Computed values

Q: What does r²SCAN give for BiInOSc4 [Cmcm, no. 63]?
A: The site-resolved magnetic moment (In) is -0.04 μ_B and the site-resolved magnetic moment (Bi) is -0.04 μ_B.

Q: What does r²SCAN+U give for AcNpHfO6 [P-31c]?
A: The site-resolved magnetic moment (Np) is 1.83 μ_B and the site-resolved magnetic moment (O) is -0.03 μ_B.

Task: estimate the r²SCAN+U result for F6MnScTl [P312, no. 149].
Answer: site-resolved magnetic moment (Mn) 4.28 μ_B

Q: What does r²SCAN+rVV10 give for Ce3K4NaSe8 [R-3m, no. 166]?
A: The site-resolved magnetic moment (Ce) is 0.42 μ_B.

Task: estimate the r²SCAN result for CGaNSc3 [P-3m1, no. 164].
Answer: site-resolved magnetic moment (C) 0.14 μ_B

Task: estimate the r²SCAN result for MnFe3Co4 [P4/mmm].
Answer: site-resolved magnetic moment (Mn) 3.34 μ_B and site-resolved magnetic moment (Co) 1.85 μ_B

Task: estimate the r²SCAN result for CaF6Ir [R-3, no. 148].
Answer: site-resolved magnetic moment (Ir) 0.52 μ_B and site-resolved magnetic moment (F) 0.04 μ_B

Q: What does r²SCAN give for YAl2CmO6 [Imm2, no. 44]?
A: The local magnetic moment on Cm is 6.37 μ_B.

Task: estimate the r²SCAN+U+rVV10 result for F2NiTe [R-3m, no. 166].
Answer: site-resolved magnetic moment (Ni) 1.75 μ_B and site-resolved magnetic moment (F) 0.09 μ_B

Task: estimate the r²SCAN result for CoHfRh2 [P4/mmm, no. 123].
Answer: site-resolved magnetic moment (Hf) -0.10 μ_B, site-resolved magnetic moment (Co) 2.09 μ_B and site-resolved magnetic moment (Rh) 0.32 μ_B

Task: estimate the r²SCAN result for FePtRuTa [Pmmm, no. 47].
Answer: site-resolved magnetic moment (Ta) -0.28 μ_B, site-resolved magnetic moment (Fe) 2.84 μ_B, site-resolved magnetic moment (Ru) 0.33 μ_B and site-resolved magnetic moment (Pt) 0.08 μ_B

Task: estimate the r²SCAN+rVV10 result for K2NpS6U [P21/c, no. 14].
Answer: site-resolved magnetic moment (U) 0.16 μ_B and site-resolved magnetic moment (Np) 2.86 μ_B